Simulation summary

* SiO2(101) (α-cristobalite) with single silanols at 4.9 nm⁻², one impact of a neutral 25 eV Ar atom, incidence: normal, impact parameters: 0.60 Å (H, 0.1 Å above origin) and 1.31 Å (O, 0.3 Å below origin), slab temperature: 0 K, depth origin: topmost host atom, positive downward: r²SCAN molecular dynamics (remark: the total energy wasn't well conserved; one trajectory, not a mean) ΔE_pot at 1.2 fs -0.02 eV, ΔE_pot at 7.1 fs 0.05 eV, ΔE_pot at 13 fs 0.93 eV, ΔE_pot at 19 fs 3.93 eV, ΔE_pot at 22 fs 5.24 eV, ΔE_pot at 26 fs 5.57 eV
* rearranged NH2/NH-functionalized a-Si3N4 surface, one impact of a neutral 50 eV Ar atom, θ = 55°, impact parameters 1.34 Å to H at 2.4 Å below the top and 1.36 Å to N at 3.0 Å below the top, T = 0 K, depth z positive into the slab from the highest host atom, z < 0 above it: r²SCAN molecular dynamics (remark: one trajectory, not a mean; a learned potential made the glass) ΔE_pot at 0.8 fs -0.02 eV, ΔE_pot at 5 fs 0.02 eV, ΔE_pot at 9.2 fs 0.20 eV, ΔE_pot at 13.4 fs 0.77 eV, ΔE_pot at 17.6 fs 2.48 eV, ΔE_pot at 22 fs 5.89 eV
* fluorinated anatase TiO2(101), with 5.2 terminal F and 5.2 bridging F per nm², recoil ejection of TiF from the surface, collective outward surface-normal recoil of 24.8 eV on TiF with its co-shared ligands, 5 Ti-O and 1 F-Ti substrate bonds, Ti 2.80 Å below the highest atom, 1.16 nm² cell, 0 K, one trajectory: r²SCAN molecular dynamics ΔE_pot at 6.46 fs 2.06 eV, ΔE_pot at 13.24 fs 4.60 eV, ΔE_pot at 20.48 fs 6.50 eV, ΔE_pot at 27.1 fs 8.60 eV, ΔE_pot at 35.97 fs 10.81 eV, ΔE_pot at 46.32 fs 11.29 eV
* initially bare Al(111), then modified (added Cl: 3.6 per nm²), recoil ejection of AlCl from the surface, kick along the outward normal to the group fragment of 1 Al and 1 Cl as a whole, which has 2 Al-Al and 2 Al-Cl bonds to the surface and whose Al lies 1.65 Å below the highest atom, 0.83 nm² cell at 0 K, one trajectory after a recoil of 2.249 eV: r²SCAN molecular dynamics ΔE_pot at 21.87 fs 0.42 eV, ΔE_pot at 44.15 fs 0.96 eV, ΔE_pot at 102.58 fs 1.33 eV, ΔE_pot at 231.14 fs 1.50 eV
* silicon (100)-(2×1) with coadsorbed OH and H (one of each per dimer, non-alternating along the row) after replacement of OH with fluorine to a coverage of 0.8 × 10¹⁴ atoms/cm², recoil ejection of SiF from the surface, 8.701 eV center-of-mass recoil of SiF along the outward normal, with its Si atom 2.11 Å below the highest atom and 3 Si-Si bonds to the substrate, cell area 1.18 nm², T = 0 K, one trajectory: r²SCAN molecular dynamics ΔE_pot at 101.8 fs 6.80 eV, ΔE_pot at 128.8 fs 7.02 eV
* clean (-111) surface of monoclinic HfO2, one impact of a neutral 25 eV C atom, incidence ⊥ surface, O 0.80 Å off the incident axis at depth 1.2 Å, Hf 1.59 Å off it at depth 1.2 Å, slab T = 0 K, depth from the top host atom (+ below, − above): r²SCAN molecular dynamics (remark: the total energy wasn't well conserved; one trajectory, not a mean) ΔE_pot at 0.4 fs -0.13 eV, ΔE_pot at 3.6 fs -0.31 eV, ΔE_pot at 6.7 fs -0.55 eV, ΔE_pot at 9.8 fs -0.69 eV, ΔE_pot at 12.9 fs -0.53 eV, ΔE_pot at 16 fs 5.27 eV
* clean Mo(110) surface after addition of 7.2 H/nm², recoil ejection of MoH from the surface, outward-normal kick to the whole MoH group incl. shared ligands, 10 Mo-Mo, 1 Mo-H and 2 H-Mo bonds to the surface, Mo 1.11 Å below the highest atom, 0.84 nm² cell, 0 K, single trajectory at 8.089 eV recoil: r²SCAN molecular dynamics ΔE_pot at 145.93 fs 7.18 eV, ΔE_pot at 196.18 fs 7.33 eV
* initially bare amorphous InGaZnO4, then modified (added HCl: 1.7 per nm²), recoil ejection of Cl from the surface, kick along the outward normal to the Cl atom, which has 1 Cl-Ga bond to the surface and lies 0.61 Å below the highest atom, 1.16 nm² cell at 0 K, one trajectory after a recoil of 5.158 eV: r²SCAN molecular dynamics (remark: a learned potential made the glass) ΔE_pot at 115.3 fs 4.06 eV
* OH/H2O (3:1) on AlN(0001), one ligand per top Al atom, recoil ejection of N from the surface, single recoil event of 16.32 eV, N knocked outward at 0° to the surface normal, starting 2.87 Å below the highest atom, 4 N-Al bonds to the substrate, 1.00 nm² supercell at 0 K: r²SCAN molecular dynamics ΔE_pot at 3.66 fs 1.74 eV, ΔE_pot at 7.65 fs 4.81 eV, ΔE_pot at 11.51 fs 8.35 eV, ΔE_pot at 17.58 fs 10.64 eV, ΔE_pot at 25.24 fs 10.84 eV, ΔE_pot at 33.28 fs 11.67 eV
* adsorbate-free amorphous Al2O3, one impact of a neutral 35 eV Ar atom, incidence ⊥ surface, O 0.79 Å off the incident axis at depth 0.6 Å, Al 0.88 Å off it at depth 1.2 Å, slab T = 0 K, depth from the top host atom (+ below, − above): r²SCAN molecular dynamics (remark: one trajectory, not a mean; a learned potential made the glass) ΔE_pot at 42.8 fs 14.37 eV, ΔE_pot at 66.4 fs 18.25 eV, ΔE_pot at 109.7 fs 16.26 eV, ΔE_pot at 130.4 fs 17.37 eV, ΔE_pot at 149.7 fs 15.75 eV, ΔE_pot at 191 fs 12.70 eV